According to r2SCAN+D3(BJ)+SOC, V2MoAu(110) surface in P4/mmm (6.6 Å film) has a workfunction of 4.7 eV.
According to HSE12s, a 2D slab of Sn3CuO4 in Amm2 (1 layer) (remark: doubtful) has a workfunction of 4.8 eV.
According to DFT-HSE06, the (111) surface of Pu3Ga in Pm-3m (5.1 Å film) (remark: not the ground state) has a workfunction of 3.0 eV.
According to r2SCAN+rVV10, Sc7Co2S2(010) surface in Imm2 (6.8 Å film) has a workfunction of 4.0 eV.
According to MS-PBEl, YScPd2(110) surface in P4/mmm (7.1 Å film) has a workfunction of 3.3 eV.
According to DFT-PBEsol, the (110) surface of Co5Pd in P4/mmm (7.2 Å film) has a workfunction of 4.8 eV.
According to WC, the (101) surface of V4SiSb2 in I4/mcm (6.3 Å film) has a workfunction of 4.3 eV.
According to DFT-HSE06, the (100) surface of Zr4Zn2S in C2/m (13.3 Å film) has a workfunction of 3.7 eV.
According to DFT-PBEsol, Ba4PtAg2(110) surface in C2/m (9.0 Å film) has a workfunction of 2.4 eV.
According to DFT-HSE06, Pd3AuSb8(0001) surface in R-3 (11.3 Å film) has a workfunction of 4.4 eV.
At the DFT-HSE06 level, RbK2PtO4(100) surface in I-4m2 (6.3 Å film) shows a workfunction of 4.4 eV.
At the r2SCAN+SOC level, Zr3Nb2N5(100) surface in C2/m (13.8 Å film) shows a workfunction of 4.5 eV.